DFT results

Task: estimate the PBE result for tetragonal B₂CoFe (space group I4̄m2).
Answer: N(E) within ~0.2 eV of E_F 0.548 states/eV per atom, spin polarization near the Fermi level -43.56 % and maximum local spin moment 1.499 μ_B